CoMo2Sb2O10 [C2/c]
functional: r²SCAN+U
cobalt 3d occupation number per atom: 7.1
barycentre of the filled part of the Co 3d band referenced to the valence band edge Ev: -2.52 eV
molybdenum 4d occupation number per atom: 3.3
barycentre of the filled part of the Mo 4d band referenced to the valence band edge Ev: -4.57 eV
antimony 5s occupation number per atom: 1.5
barycentre of the filled part of the Sb 5s band referenced to the valence band edge Ev: -5.78 eV

Ho5Ge3C [P63/mcm]
functional: r2SCAN meta-GGA
shortest Ho–C distance: 2.45 Å
shortest Ho–Ge distance: 2.99 Å

CaAl2Si2O8 (CAS2) [P2_1, #4]
functional: r2SCAN meta-GGA
computed energy band gap: 5.48 eV

Au3Cu2Pt2 [P-1, #2]
functional: r2SCAN meta-GGA
density of states at the Fermi level: 0.33 per eV per atom

Ni7Tb3B2 [P6_3/mmc, #194]
functional: r2SCAN meta-GGA
orbital-resolved DOS at EF for Tb 5d (eV⁻¹ per Tb atom): 0.43
orbital-resolved DOS at EF for Ni 3d (eV⁻¹ per Ni atom): 0.41
orbital-resolved DOS at EF for B 2p (eV⁻¹ per B atom): 0.28

Ru2BiO6 [P-31m, #162]
functional: r2SCAN meta-GGA
electron DOS effective mass: 2.4 mₑ
conduction band effective density of states Nc at 300 K: 9.2e+19 per cm³
energy separation to the next conduction band of the same spin: 0.00 eV
hole eff. mass: 11 mₑ
valence-band density-of-states effective mass: 19 mₑ
300 K effective density of valence-band states NV: 2.1e+21 per cm³

Ga6NbZr [P4/mmm, #123]
functional: r2SCAN meta-GGA
ε2 at 0.5 eV excluding the intraband (Drude) term: 27
ε2 at 0.75 eV excluding the intraband (Drude) term: 24
ε2 at 1 eV excluding the intraband (Drude) term: 19
ε2 at 1.25 eV excluding the intraband (Drude) term: 19
ε2 at 1.5 eV excluding the intraband (Drude) term: 23
ε2 at 2 eV excluding the intraband (Drude) term: 22

PdCu3Al2 [Fddd]
functional: r2SCAN meta-GGA
Al quadrupolar coupling constant CQ (absolute value): 1.42 MHz
highest pure quadrupole resonance frequency of aluminum: 0.377 MHz

RhGe13Si17P [Pm, #6]
functional: r2SCAN meta-GGA
density of states at the Fermi level: 0.046 per eV per atom

AuFeBr4 [P-42c, #112]
functional: r²SCAN+U+rVV10
iron 3d occupation number per atom: 6.0
barycentre of the filled part of the Fe 3d band referenced to the valence band edge Ev: -6.09 eV
gold 5d occupation number per atom: 9.8
barycentre of the filled part of the Au 5d band referenced to the valence band edge Ev: -2.05 eV
bromine 4p occupation number per atom: 5.4
barycentre of the filled part of the Br 4p band referenced to the valence band edge Ev: -2.64 eV

InCuSm [P-62m, #189]
functional: r2SCAN meta-GGA
samarium 5d occupation number per atom: 2.3
occupied Sm 5d band center relative to the Fermi level: -2.02 eV
copper 3d occupation number per atom: 9.7
occupied Cu 3d band center relative to the Fermi level: -3.22 eV
indium 5s occupation number per atom: 1.2
occupied In 5s band center relative to the Fermi level: -5.77 eV

Mn3O2F6 [Pc]
functional: r²SCAN+U
orbital-resolved DOS at EF for Mn 3d (eV⁻¹ per Mn atom): 0.037
orbital-resolved DOS at EF for O 2p (eV⁻¹ per O atom): 0.014
orbital-resolved DOS at EF for F 2p (eV⁻¹ per F atom): 0.005